formula, space group, method, electron-phonon coupling λ
BiPbLa6, No. 225, linear response in PBEsol, 0.99